First-principles data

1. Nb<sub>2</sub>C (P-3m1): r2SCAN density of electronic states g(E) within roughly 0.2 eV on either side of the Fermi level 0.332 states/eV per atom
2. Pb<sub>3</sub>CdSn<sub>2</sub>S<sub>6</sub> (Cmmm), biaxial ε<sub>∥</sub> = -1.5%, (100) plane: MACE-MPA-0 (machine-learned potential) volume 24.9 Å³ per atom